Computed values

According to DD-PBE0 on HSE06 geometries, the N-Ge pair (N(O)–Ge(Y)) in cubic yttrium oxide [Ia-3] (charge +3, spin 1/2, on the Y site with 6 O at a mean 2.28 Å, about C1 symmetry, nucleus: Y with 6 O at 2.20 to 2.42 Å, 3.27 Å from the atom with the most spin) (remark: the isotropic part lacks core polarization) has a ⁸⁹Y isotropic hyperfine coupling constant of -5.72 MHz and an axial component b of the ⁸⁹Y hyperfine tensor (where A∥ = a + 2b) of -0.76 MHz.